## (0001) epsilon-indium(II) selenide surface
r2SCAN+rVV10 results
specific surface energy: 0.1 J/m^2

## Ge3 In7 [P-3]
DFT (PBEsol) results
magnetization M: 0.0 μB per atom

## C1 N3 P1 [R32]
r2SCAN+rVV10 results
ΔEf: 0.0 eV per atom

## Pd3 Si3 Ti1 [P-62m]
r2SCAN meta-GGA results
crystallographic density Dx: 7.54 g cm⁻³
formation energy with respect to competing phases: 94 meV/atom
E_coh: 5.00 eV per atom
DOS(EF): 0.39 per eV per atom

## Al2 Mg1 O6 Ti1 [P1]
r2SCAN meta-GGA results
ΔEf: -3.2 eV per atom

## Fe3 K2 Na1 O6 [Cmc2_1]
r2SCAN+U results
energy gain ΔE of the lowest spin order identified, collinear or noncollinear, vs. the candidate's own order: 17.3 meV per magnetic atom
energy gain of noncollinear order at fixed geometry: 14.2 meV per magnetic atom
angle between the nearest non-collinear spins: 135 °
E(lowest collinear) − E(noncollinear): 17.3 meV per magnetic atom
energy lowering from the most stable planar or collinear to a non-coplanar spin structure: 0.0 meV per magnetic atom
ΔE = E(FM) − E(lowest order, noncollinear included): 274 meV per magnetic atom

## Ba4 Li1 Mn1 O12 Te1 W1 [P-3m1]
r2SCAN+U results
rigidity modulus: 39 GPa
Young's modulus E: 102 GPa

## N2 O3 Ti4 [C2]
r2SCAN meta-GGA results
ΔEf: -2.6 eV per atom